Relaxed structures from a DFT study of interstitial Cu at the P core of the 90° Shockley partial in InP (F-43m)

They can include metastable forms and reference structures, such as a clean host or a free molecule. Learned potentials proposed many of the starting structures, and made any amorphous part.

The defect in the dipole's cell (CuIn288P288, charge +3, net moment 2 μB), relaxed in r2SCAN:
577
Lattice="20.4103 -20.5032 0.021 22.9027 20.5032 -0.0398 0 0 16.707" pbc="T T T"
P 11.422 -10.676 0.02
P 21.136 -7.262 0.005
P 28.307 -7.251 0.001
In 8.953 -6.398 0.014
In 23.544 -6.4 0.002
In 30.706 -6.414 0.02
P 37.702 -3.925 0.005
P 8.861 -3.836 0.011
P 23.688 -3.839 -0.002
P 30.785 -3.84 0.004
In 18.922 -2.987 0.001
P 3.583 -0.445 0.021
P 19.316 -0.447 0.002
In 8.175 0.441 0.038
P 36.9 2.939 0.004
P 22.052 2.985 -0.006
P 15.005 3.108 -0.009
In 17.383 3.912 0
In 24.468 3.864 -0.009
P 24.59 6.417 -0.005
P 31.89 6.39 0.037
P 17.441 6.452 0.007
In 34.333 7.249 -0.011
In 19.835 7.286 -0.003
In 27.007 7.262 0.001
P 12.652 9.813 -0.013
P 19.844 9.835 0.003
P 27.05 9.821 -0.006
In 15.046 10.646 0.032
In 22.239 10.693 -0.01
In 29.467 10.671 0.007
P 29.442 13.234 -0.018
P 22.189 13.25 -0.018
In 17.401 14.028 -0.002
In 24.592 14.098 -0.025
In 19.652 17.492 -0.034
In 31.757 3.851 0.128
P 15.008 13.197 0.085
In 14.548 0.601 0.202
In 33.18 -3.018 0.258
Cu 33.53 1.688 0.263
P 33.965 -0.504 0.982
In 12.045 0.637 1.427
P 36.043 -0.595 1.782
P 12.746 -3.719 1.945
In 12.672 -6.309 2.037
P 30.046 -0.504 2.023
In 25.366 0.44 1.992
In 40.883 0.449 2.034
P 11.436 3.066 2.006
In 6.758 3.904 2.03
In 13.799 3.973 2.045
In 9.067 7.308 2.035
In 23.238 17.507 2.044
P 22.881 20.057 2.029
P 17.646 -17.508 2.092
In 20.055 -16.645 2.09
P 19.922 -14.094 2.09
P 27.094 -14.058 2.074
In 15.05 -13.26 2.099
In 22.325 -13.236 2.087
P 15.041 -10.684 2.093
P 22.289 -10.683 2.087
P 29.453 -10.66 2.08
In 31.864 -9.878 2.088
In 10.218 -9.782 2.115
In 17.47 -9.823 2.095
In 24.687 -9.82 2.088
P 17.516 -7.257 2.1
P 24.719 -7.266 2.087
P 31.847 -7.339 2.091
P 10.236 -7.195 2.099
In 19.943 -6.405 2.094
In 27.116 -6.421 2.086
P 27.219 -3.863 2.078
P 5.224 -3.834 2.098
P 20.09 -3.844 2.099
In 36.518 -3.124 2.102
In 7.646 -2.962 2.131
In 22.515 -2.971 2.082
In 29.613 -3.046 2.096
In 15.277 -2.943 2.065
P 15.85 -0.443 2.146
P 22.923 -0.429 2.059
In 4.768 0.435 2.112
In 18.239 0.431 2.126
P 4.404 2.978 2.069
P 18.492 2.983 2.09
P 25.687 2.987 2.067
In 35.596 3.749 2.102
In 28.13 3.826 2.086
In 20.889 3.855 2.089
P 35.52 6.329 2.073
P 20.999 6.409 2.087
P 28.235 6.388 2.083
P 13.846 6.498 2.083
In 30.663 7.238 2.141
In 16.254 7.282 2.094
In 23.398 7.278 2.086
P 16.249 9.825 2.113
P 23.435 9.836 2.081
P 30.706 9.814 2.095
In 18.643 10.667 2.093
In 25.843 10.689 2.081
P 18.594 13.219 2.093
P 25.812 13.251 2.068
In 20.981 14.086 2.073
In 28.226 14.105 2.073
P 20.851 16.643 2.054
In 34.221 -6.497 2.207
P 7.229 -0.412 2.22
P 33.051 2.861 2.248
P 34.153 -3.943 2.382
In 32.324 0.363 2.793
P 12.179 -0.401 3.848
In 28.801 0.408 4.049
In 37.132 0.438 4.013
In 11.606 -2.909 4.095
P 26.416 -0.444 4.135
P 39.602 -0.434 4.055
In 1.15 0.435 4.146
P 14.907 2.985 4.122
P 7.921 3.127 4.146
In 39.316 3.848 4.134
In 10.307 3.979 4.098
P 10.266 6.506 4.123
P 24.448 16.642 4.137
In 19.652 17.526 4.13
P 21.241 -17.521 4.179
In 23.632 -16.649 4.178
P 16.289 -14.099 4.182
P 23.512 -14.102 4.177
In 18.71 -13.243 4.178
In 25.9 -13.241 4.173
P 11.423 -10.689 4.195
P 18.681 -10.685 4.178
P 25.856 -10.695 4.176
In 28.249 -9.861 4.171
In 13.837 -9.776 4.174
In 21.094 -9.83 4.177
P 21.137 -7.272 4.177
P 28.245 -7.323 4.176
P 13.862 -7.19 4.153
In 30.657 -6.591 4.188
In 16.313 -6.373 4.186
In 23.542 -6.407 4.174
In 9.027 -6.282 4.189
P 30.63 -4.068 4.171
P 23.675 -3.85 4.169
P 37.713 -3.895 4.195
P 16.426 -3.808 4.194
P 9.056 -3.671 4.187
In 3.946 -3.008 4.178
In 18.895 -2.97 4.182
In 26.077 -2.992 4.164
P 3.558 -0.46 4.16
P 19.333 -0.436 4.241
In 14.638 0.427 4.202
In 21.768 0.435 4.178
P 29.338 2.931 4.185
P 22.073 2.984 4.169
P 36.875 2.977 4.167
In 17.309 3.839 4.168
In 24.488 3.856 4.161
P 31.884 6.337 4.237
P 17.404 6.395 4.181
P 24.609 6.416 4.166
In 34.316 7.231 4.171
In 12.665 7.314 4.17
In 19.803 7.251 4.175
In 27.025 7.276 4.17
P 12.645 9.848 4.173
P 19.829 9.806 4.176
P 27.076 9.842 4.164
In 15.053 10.64 4.203
In 22.224 10.674 4.17
In 29.497 10.714 4.176
P 15.024 13.182 4.246
P 22.18 13.232 4.161
P 29.506 13.296 4.155
In 17.4 14.051 4.182
In 24.58 14.085 4.155
In 8.269 0.621 4.317
In 31.809 3.766 4.37
In 32.917 -3.139 4.494
P 32.222 -0.667 5.22
In 10.967 0.633 5.799
P 30.13 -0.642 5.979
P 36.129 -0.5 6.133
In 40.843 0.435 6.148
In 29.562 -3.141 6.247
In 25.322 0.459 6.249
P 4.401 2.986 6.245
P 11.429 3.091 6.193
In 13.848 3.885 6.234
P 13.835 6.432 6.243
In 9.069 7.299 6.222
P 25.808 13.237 6.24
In 20.978 14.091 6.244
In 28.222 14.087 6.239
P 20.844 16.65 6.22
In 23.232 17.516 6.221
P 22.872 20.067 6.186
P 17.617 -17.518 6.266
In 20.033 -16.657 6.266
P 19.91 -14.104 6.27
P 27.092 -14.06 6.27
In 15.081 -13.22 6.27
In 22.315 -13.247 6.268
P 15.055 -10.655 6.259
P 22.278 -10.692 6.269
P 29.452 -10.665 6.261
In 31.857 -9.867 6.289
In 10.218 -9.786 6.283
In 17.483 -9.816 6.265
In 24.676 -9.832 6.263
P 17.528 -7.256 6.26
P 24.701 -7.28 6.266
P 31.847 -7.329 6.297
P 10.233 -7.198 6.277
In 27.1 -6.454 6.268
In 19.952 -6.406 6.264
In 12.67 -6.316 6.262
P 5.215 -3.855 6.256
P 27.172 -3.902 6.266
P 20.094 -3.85 6.261
P 12.735 -3.723 6.261
In 7.632 -2.976 6.255
In 22.517 -2.98 6.26
In 36.519 -3.048 6.269
In 15.243 -2.92 6.301
P 7.068 -0.456 6.292
P 22.917 -0.439 6.269
In 4.668 0.439 6.252
In 18.087 0.436 6.307
P 18.471 2.978 6.259
P 25.677 2.999 6.256
In 20.881 3.841 6.253
In 6.762 3.904 6.265
In 28.114 3.852 6.253
In 35.65 3.851 6.286
P 20.996 6.399 6.259
P 28.229 6.408 6.262
P 35.564 6.405 6.258
In 16.235 7.262 6.269
In 23.399 7.265 6.253
In 30.66 7.252 6.308
P 16.241 9.809 6.288
P 23.434 9.824 6.255
P 30.703 9.823 6.267
In 18.638 10.652 6.262
In 25.844 10.675 6.252
P 18.597 13.203 6.259
In 34.241 -6.532 6.362
P 15.61 -0.375 6.408
P 33.226 2.941 6.434
P 34.203 -3.988 6.475
In 33.86 0.472 6.839
P 10.536 -0.472 8.063
In 29.073 0.436 8.194
In 37.373 0.398 8.166
In 25.9 -13.203 8.35
In 28.276 -9.814 8.348
P 13.89 -7.229 8.332
P 37.705 -3.93 8.343
P 16.472 -3.842 8.348
In 11.282 -2.951 8.263
In 26.081 -2.965 8.345
P 39.761 -0.456 8.275
P 26.6 -0.434 8.263
In 1.146 0.428 8.332
In 21.727 0.44 8.337
P 36.884 2.93 8.35
P 7.943 2.995 8.325
P 22.056 2.985 8.347
P 29.382 2.972 8.316
P 15.004 3.109 8.344
In 10.286 3.944 8.297
In 24.475 3.862 8.343
In 39.301 3.853 8.324
P 24.593 6.415 8.348
P 10.257 6.474 8.305
In 34.309 7.245 8.349
In 12.664 7.27 8.331
In 19.834 7.285 8.348
P 12.652 9.805 8.339
P 27.052 9.818 8.347
In 22.238 10.691 8.342
P 22.189 13.249 8.333
P 29.443 13.229 8.336
In 17.4 14.025 8.344
In 24.592 14.097 8.328
P 24.467 16.656 8.307
In 19.652 17.491 8.316
P 21.238 -17.525 8.352
In 23.629 -16.654 8.355
P 16.285 -14.094 8.361
P 23.52 -14.1 8.355
In 18.706 -13.238 8.36
P 11.421 -10.677 8.376
P 18.676 -10.679 8.358
P 25.877 -10.657 8.352
In 13.844 -9.803 8.354
In 21.09 -9.824 8.357
P 21.132 -7.265 8.358
P 28.301 -7.262 8.356
In 8.953 -6.399 8.368
In 16.333 -6.399 8.352
In 23.54 -6.403 8.355
In 30.702 -6.435 8.375
P 30.781 -3.868 8.36
P 8.862 -3.837 8.364
P 23.679 -3.842 8.352
In 3.973 -2.996 8.35
In 18.92 -2.987 8.355
P 3.586 -0.447 8.374
P 19.312 -0.447 8.356
In 8.177 0.439 8.391
In 17.381 3.913 8.352
P 31.884 6.354 8.394
P 17.438 6.453 8.358
In 27.013 7.259 8.354
P 19.843 9.834 8.352
In 15.05 10.63 8.382
In 29.472 10.663 8.36
P 15.014 13.175 8.432
In 31.858 3.78 8.474
In 33.185 -3.095 8.622
In 14.55 0.601 8.557
P 33.948 -0.625 9.248
In 12.045 0.636 9.783
P 36.018 -0.636 10.095
P 12.746 -3.719 10.299
P 30.013 -0.501 10.345
In 25.354 0.444 10.349
P 17.64 -17.51 10.437
In 20.049 -16.647 10.441
P 19.92 -14.096 10.443
P 27.091 -14.063 10.428
In 22.323 -13.238 10.44
P 15.038 -10.69 10.447
P 22.287 -10.685 10.441
P 29.449 -10.669 10.434
In 31.861 -9.895 10.442
In 17.466 -9.827 10.448
In 24.684 -9.822 10.441
P 31.845 -7.36 10.445
P 24.716 -7.268 10.44
In 19.941 -6.407 10.448
In 27.113 -6.423 10.437
In 12.672 -6.309 10.391
P 27.215 -3.865 10.428
In 36.527 -3.15 10.446
In 22.51 -2.972 10.437
In 29.61 -3.048 10.437
In 15.277 -2.943 10.42
P 22.914 -0.43 10.415
In 40.885 0.448 10.374
P 4.403 2.975 10.423
P 18.492 2.984 10.442
P 25.694 2.988 10.419
P 11.436 3.065 10.361
In 35.555 3.718 10.436
In 28.146 3.823 10.423
In 6.757 3.9 10.383
In 20.889 3.854 10.44
In 13.799 3.972 10.399
P 35.513 6.311 10.422
P 20.998 6.41 10.44
P 28.238 6.387 10.438
P 13.846 6.496 10.438
In 9.065 7.3 10.389
In 16.254 7.278 10.449
In 23.399 7.277 10.437
P 23.434 9.835 10.434
In 18.643 10.662 10.443
In 25.843 10.688 10.432
P 18.596 13.212 10.439
P 25.811 13.25 10.421
In 20.981 14.082 10.425
In 28.226 14.104 10.424
P 20.854 16.639 10.402
In 23.24 17.506 10.395
P 22.882 20.056 10.379
In 15.037 -13.268 10.45
In 10.217 -9.783 10.469
P 17.514 -7.26 10.454
P 10.235 -7.195 10.453
P 5.223 -3.835 10.451
P 20.086 -3.846 10.454
In 7.645 -2.963 10.484
P 15.85 -0.443 10.502
In 4.768 0.433 10.466
In 18.239 0.431 10.481
In 30.672 7.226 10.486
P 16.248 9.82 10.47
P 30.707 9.806 10.451
In 34.231 -6.555 10.565
P 7.229 -0.413 10.573
P 33.031 2.883 10.622
P 34.179 -4.016 10.732
In 32.317 0.419 10.927
P 12.178 -0.4 12.203
In 37.144 0.426 12.311
In 11.604 -2.908 12.448
P 39.611 -0.441 12.396
In 28.803 0.418 12.388
P 21.239 -17.522 12.53
In 23.63 -16.651 12.53
P 16.285 -14.106 12.531
P 23.51 -14.104 12.531
In 18.706 -13.246 12.53
In 25.898 -13.244 12.526
P 11.424 -10.693 12.548
P 18.679 -10.688 12.531
P 25.853 -10.698 12.529
In 28.245 -9.867 12.524
In 13.837 -9.777 12.526
In 21.093 -9.831 12.53
P 21.136 -7.274 12.53
P 28.239 -7.33 12.528
P 13.862 -7.191 12.507
In 30.65 -6.606 12.536
In 16.313 -6.374 12.539
In 23.541 -6.407 12.527
In 9.026 -6.282 12.543
P 30.619 -4.084 12.512
P 23.675 -3.85 12.523
P 37.727 -3.917 12.537
P 16.426 -3.808 12.549
P 9.055 -3.67 12.541
In 3.946 -3.008 12.531
In 18.894 -2.97 12.538
In 26.078 -2.99 12.514
P 3.557 -0.461 12.513
P 26.42 -0.442 12.485
In 1.148 0.434 12.497
In 21.769 0.435 12.537
P 29.329 2.937 12.545
P 14.907 2.986 12.477
P 22.072 2.984 12.522
P 36.867 2.961 12.5
P 7.921 3.126 12.5
In 17.309 3.839 12.522
In 39.31 3.84 12.48
In 24.487 3.856 12.508
In 10.307 3.978 12.453
P 17.403 6.396 12.537
P 24.607 6.416 12.519
P 10.265 6.505 12.478
In 34.316 7.226 12.515
In 12.665 7.311 12.526
In 19.802 7.252 12.528
In 27.023 7.277 12.518
P 12.645 9.844 12.53
P 19.828 9.807 12.53
P 27.075 9.843 12.517
In 22.224 10.674 12.523
In 29.496 10.716 12.525
P 22.178 13.232 12.514
P 29.505 13.297 12.508
In 17.406 14.031 12.533
In 24.579 14.084 12.507
P 24.446 16.641 12.49
In 19.66 17.518 12.479
P 19.334 -0.436 12.597
In 14.637 0.427 12.558
P 31.883 6.339 12.607
In 15.056 10.627 12.567
P 15.03 13.167 12.618
In 8.269 0.62 12.671
In 31.804 3.766 12.686
In 32.92 -3.185 12.795
P 32.192 -0.694 13.36
In 10.964 0.635 14.154
P 30.166 -0.632 14.295
P 36.241 -0.534 14.479
In 40.841 0.435 14.499
P 11.43 3.092 14.548
P 22.871 20.067 14.538
P 17.617 -17.518 14.613
In 20.035 -16.658 14.617
P 19.91 -14.104 14.622
P 27.093 -14.058 14.624
In 15.086 -13.223 14.62
In 22.315 -13.246 14.622
P 15.056 -10.658 14.611
P 22.28 -10.691 14.622
P 29.454 -10.662 14.614
In 31.858 -9.86 14.643
In 10.219 -9.785 14.633
In 17.484 -9.816 14.618
In 24.677 -9.829 14.617
P 17.529 -7.257 14.614
P 24.705 -7.277 14.619
P 10.233 -7.198 14.63
In 19.953 -6.406 14.618
In 27.104 -6.448 14.62
In 12.67 -6.315 14.615
P 5.213 -3.853 14.61
P 27.182 -3.894 14.614
P 20.097 -3.849 14.615
P 12.735 -3.722 14.614
In 29.574 -3.13 14.587
In 36.534 -3.097 14.612
In 7.631 -2.974 14.608
In 22.521 -2.979 14.615
P 7.066 -0.454 14.646
P 22.928 -0.439 14.625
In 4.666 0.439 14.605
In 25.338 0.455 14.606
P 4.401 2.987 14.598
P 18.472 2.978 14.613
P 25.664 2.999 14.611
In 20.881 3.842 14.605
In 35.682 3.843 14.638
In 6.762 3.904 14.618
In 13.849 3.885 14.589
In 28.09 3.859 14.593
P 13.836 6.432 14.599
P 20.995 6.401 14.613
P 28.222 6.413 14.617
P 35.569 6.396 14.603
In 9.07 7.302 14.576
In 16.236 7.261 14.628
In 23.398 7.266 14.606
P 23.433 9.825 14.608
P 30.7 9.834 14.623
In 18.639 10.651 14.62
In 25.843 10.677 14.605
P 18.598 13.203 14.619
P 25.807 13.238 14.594
In 20.979 14.09 14.599
In 28.22 14.089 14.591
P 20.844 16.65 14.577
In 23.232 17.516 14.575
P 31.846 -7.321 14.651
In 34.237 -6.513 14.721
In 15.243 -2.92 14.655
In 18.088 0.436 14.661
In 30.647 7.267 14.65
P 16.243 9.808 14.653
P 34.19 -3.955 14.824
P 15.611 -0.375 14.763
In 33.927 0.355 14.813
P 33.264 2.902 14.837
P 10.534 -0.472 16.416
In 11.282 -2.951 16.616
P 39.771 -0.453 16.632
P 26.636 -0.434 16.617
In 29.124 0.425 16.56
In 37.389 0.414 16.555
P 21.239 -17.523 16.705
In 23.629 -16.652 16.708
P 16.29 -14.092 16.715
P 23.522 -14.097 16.708
In 18.711 -13.235 16.713
In 25.902 -13.199 16.703
P 18.678 -10.676 16.712
P 25.881 -10.652 16.705
In 13.848 -9.801 16.706
In 21.092 -9.821 16.71
In 28.28 -9.805 16.701
P 13.891 -7.228 16.684
In 16.334 -6.399 16.705
P 16.474 -3.841 16.701
In 3.973 -2.994 16.705
In 26.094 -2.964 16.697
In 1.142 0.429 16.687
In 21.731 0.439 16.689
P 7.944 2.998 16.679
P 29.344 2.972 16.667
In 10.287 3.948 16.651
In 39.325 3.856 16.681
P 10.258 6.478 16.66
In 12.665 7.276 16.685
P 24.466 16.657 16.663
